Compound  Symmetry  Case  Functional  Computed minimum vertical band gap [eV]  experiment
WO3  Ama2  same cell size and shape as CrO3  r²SCANh  4.040  unstrained WO3 (P21/c): smallest direct gap = 3.5 eV (direct optical gap, photoelectrochemical)